DFT results

1. rhombohedral CuNi$_{2}$Co (space group R$\bar{3}$m), (11$\bar{2}$0) facet, d$_{slab}$ = 6.2 Å: BEEF-vdW net spin moment 0.76 μB per atom
2. TaVC$_{2}$, (100) slab, roughly 13 Å in thickness, outermost V sites occupied by Cr: DFT (r2SCAN) (remark: doubtful) net spin moment 0.15 μB per atom
3. tetragonal ZnAgGd$_{2}$ (space group P4/mmm), (1 1 0) facet, d$_{slab}$ = 10.1 Å: SOGGA net spin moment 3.67 μB per atom
4. Rb2NiCl5 (space group I4mm): DFT (LDA) net spin moment 0.12 μB per atom
5. rhombohedral ErOF: DFT (PBEsol) net spin moment 1.00 μB per atom
6. Li-aegirine (FeLiSi$_{2}$O$_{6}$) (space group C2/c), (0 0 1) facet, d$_{slab}$ = 9.9 Å: r²SCAN+rVV10 (remark: not the ground state) net spin moment 0.50 μB per atom
7. trigonal Mn$_{2}$CdBr$_{6}$ (space group P$\bar{3}$1m), 2D sheet, 2 layers thick: rVV10 net spin moment 1.11 μB per atom
8. rhombohedral CuAgF$_{6}$ (space group R$\bar{3}$), (11$\bar{2}$0) facet, d$_{slab}$ = 13.1 Å: hybrid DFT (HSE06) net spin moment 0.00 μB per atom
9. monoclinic Al$_{2}$PtNiCo$_{3}$Ti$_{3}$ (space group Cm): DFT (r2SCAN) net spin moment 0.47 μB per atom
10. tetragonal FeMnBaP$_{2}$ (space group I$\bar{4}$m2): DFT (PBEsol) net spin moment 0.20 μB per atom
11. tetragonal Al$_{3}$Rh$_{2}$Fe (space group P4/mmm), (1 1 0) facet, d$_{slab}$ = 8.3 Å: DFT (r2SCAN) net spin moment 0.32 μB per atom
12. cubic SnNiRh$_{2}$ (space group Fm$\bar{3}$m), (1 1 0) facet, d$_{slab}$ = 8.6 Å: DFT (r2SCAN) net spin moment 0.43 μB per atom
13. Fe2HfSi2 (space group Pbcm): DFT (PBEsol) net spin moment 0.19 μB per atom
14. trigonal Co$_{3}$RhIr$_{2}$ (space group P3m1): hybrid DFT (HSE06) net spin moment 1.10 μB per atom
15. orthorhombic Al$_{6}$Zn$_{6}$Y$_{2}$Gd (space group Fmmm): DFT (PBEsol) net spin moment 0.47 μB per atom
16. Fe5Ni6Ge, (001) film, about 10 Å thick (on the ordered crystal's own axes): DFT (LDA) net spin moment 1.35 μB per atom
17. orthorhombic BiIn$_{2}$IrO$_{8}$ (space group Cmmm): r²SCAN+rVV10 (remark: not the ground state) net spin moment 0.17 μB per atom
18. Co4PtNi (space group Pmm2), (110) surface, 6.2 Å film: hybrid DFT (HSE06) net spin moment 1.58 μB per atom
19. cubic Ga$_{2}$CoRu (space group Fm$\bar{3}$m), (1 1 0) facet, d$_{slab}$ = 6.2 Å: r²SCAN+rVV10 (remark: doubtful) net spin moment 0.31 μB per atom
20. RuIr2Co2, (0001) film, about 10 Å thick (on the ordered crystal's own axes), with Cu for the outermost Ir: DFT (r2SCAN) net spin moment 0.92 μB per atom
21. cubic CrMo$_{2}$W (space group F$\bar{4}$3m), (1 1 0) facet, d$_{slab}$ = 4.3 Å: DFT (r2SCAN) (remark: doubtful) net spin moment 0.28 μB per atom
22. monoclinic Cu$_{6}$PtNiCo$_{2}$ (space group Pm): DFT (PBEsol) net spin moment 0.31 μB per atom
23. CeRh2Ge2 (space group I4/mmm): DFT (r2SCAN) (remark: doubtful) net spin moment 0.14 μB per atom
24. trigonal NiTa$_{2}$S$_{4}$ (space group P$\bar{3}$m1): PBEsol+SOC net spin moment 0.08 μB per atom
25. orthorhombic Ag$_{14}$NiCo (space group Cmmm): DFT (PBEsol) net spin moment 0.09 μB per atom
26. tetragonal CoRh$_{4}$ (space group I4/m): r²SCAN+rVV10 net spin moment 0.71 μB per atom
27. tetragonal Al$_{5}$CoIr$_{4}$ (space group P4/mmm), (1 0 1) facet, d$_{slab}$ = 11.6 Å: DFT (r2SCAN) net spin moment 0.04 μB per atom
28. orthorhombic Cu$_{5}$Co$_{3}$ (space group Fmmm): rMS-RPBEl net spin moment 0.67 μB per atom
29. trigonal Mo$_{2}$VCsO$_{8}$ (space group P$\bar{3}$m1), (10$\bar{1}$0) facet, d$_{slab}$ = 9.8 Å: HISS net spin moment 0.17 μB per atom
30. monoclinic Mn$_{2}$La$_{2}$CGe$_{2}$ (space group C2/m), (0 1 0) facet, d$_{slab}$ = 10.2 Å: HISS net spin moment 1.12 μB per atom
31. tetragonal AlMn$_{2}$Si (space group P4/mmm), (1 1 0) facet, d$_{slab}$ = 8.1 Å: DFT (LDA) net spin moment 1.14 μB per atom
32. BaCoF6 (space group R-3m), (11-20) surface, 10.9 Å film: r²SCAN+rVV10 net spin moment 0.62 μB per atom